IrRh₂Sc₄ in R3̄m was studied in DFT (r2SCAN), where its number of 3d electrons per scandium atom in filled states equals 1.8, its occupied Sc 3d band centre relative to EF equals -2.13 eV, its number of 4d electrons per rhodium atom in filled states equals 8.5, its occupied Rh 4d band centre relative to EF equals -2.63 eV, its number of 5d electrons per iridium atom in filled states equals 8.2 and its occupied Ir 5d band centre relative to EF equals -2.82 eV.

Within r²SCAN+U, Cs2NpO2Cl4 in C2/m is found to have a number of 2p electrons per oxygen atom in filled states of 4.3, a mean energy of the filled oxygen 2p states measured from the valence band edge of -2.67 eV, a number of 3p electrons per chlorine atom in filled states of 5.5 and a mean energy of the filled chlorine 3p states measured from the valence band edge of -0.94 eV.

Within DFT (r2SCAN), N₃PuW in R3c is found to have a number of 2p electrons per nitrogen atom in filled states of 4.0 and an occupied N 2p band centre relative to EF of -4.17 eV.

C₁₁H₁₅BO₃ in P1̄ was studied in r²SCAN+rVV10, where its number of 2p electrons per oxygen atom in filled states equals 4.7 and its mean energy of the filled oxygen 2p states measured from the valence band edge equals -4.30 eV.